First-principles data

dication [Sn(H₂O)₅]²⁺ in water, roughly square pyramidal, singlet by B3LYP-D4/C-PCM with 12 explicit outer waters => mean bond length from Sn to water 2.475 Å, number of hydrogen bonds donated to the outer waters 8, number of hydrogen bonds accepted from the outer waters 2